Calculations on an O atom (bonded to 1 In and 3 Zn at 1.94 to 2.31 Å) in amorphous In-Zn oxide (In:Zn = 1:2) (defect-free, quenched sample 1) with LAK on r2SCAN geometries (remark: such values missed their lab check; a learned potential made the glass; the sign means little, as η is near 1) yield a ¹⁷O quadrupolar coupling constant C_Q of 1.89 MHz.

With PBE0-D3(BJ)/SMD//B3LYP-D4 with 12 explicit outer waters, we obtain for the ligand substitution reaction [Cr(NH3)3(H2O)3]³⁺ + NH3 → [Cr(NH3)4(H2O)2]³⁺ + H2O in water (remark: the same calculation in ωB97M-V/SMD missed its lab check; the method's mean absolute error on like measurements is 2.2 log units) a log K for binding at 25 °C of 3.8.

Calculations on the first intermediate in the aqueous cleavage of the Si-O bond of Si(OH)3-OAl(OH)3⁻ (a cluster model of a silicate of Al) by HF with H3O⁺ (3 further explicit waters, etchant at 1 mol/L, its parts already together, associative path; at this point: adduct) with ωB97M-V/SMD//B3LYP-D4 yield a Wiberg bond order between the central Si and the leaving O of 0.72, a partial charge on the central Si from IAO population analysis of 1.90 e, a q_IAO(leaving O) of -1.07 e and a Si-F Wiberg bond order (new bond) of 0.41.

With HSE06 on r2SCAN geometries, we obtain for an In atom (bonded to 5 O; 3.31 Å from the defect) at an O vacancy (charge 0; the missing O was bonded to 1 In and 2 Ga; nearest metals Ga at 1.6 Å, Ga at 1.7 Å, In at 2.2 Å, In at 3.3 Å and Ga at 3.5 Å) in a-In-Ga-O (cation ratio In:Ga = 1:2) (remark: such values missed their lab check, which had only other elements; a learned potential made the glass) a ¹¹⁵In NQCC (C_Q) of -191 MHz.

With r²SCAN, we obtain for a Zn atom (neighbours O at 1.89, 1.94, 2.11 and 2.13 Å; nearest metal Ga at 2.73 Å; 3.78 Å from the defect) at an O vacancy (charge +2; the missing O was bonded to 2 Ga and 1 Zn; nearest metals Ga at 1.9 Å, Zn at 1.9 Å, Ga at 2.0 Å, Zn at 3.2 Å and Zn at 3.3 Å) in amorphous phase of InGaZnO4 (3 K/ps quench) (remark: not checked against measurements; a learned potential made the glass; without the cell's charged background, about 0.2 eV higher per unit of positive charge; with the core hole its sign may differ) an initial-state Zn 1s core-level binding energy shift relative to the Zn average in the defect-free film of 0.74 eV and a Zn 1s BE shift (initial state only, same atom, defective minus pristine) of 0.49 eV.

With r2SCAN+rVV10, we obtain for rock salt AlN (variable-cell relaxation to zero stress) (remark: this method missed its lab check) a total energy difference with respect to the wurtzite phase of 300.9 meV per formula unit.

With ωB97M-V//ωB97X-D3(BJ), we obtain for the removal of one chlorine atom from an isolated SnH2Cl molecule to leave SnH2 (remark: not checked against measurements) a BDE at 0 K of 2.85 eV.

With rev-vdW-DF2, we obtain for iPrOH adsorbed on bare RuO2(110) (coverage 0.85 per nm², intact) a d_min(O_ads-Ru_surf) of 2.14 angstrom.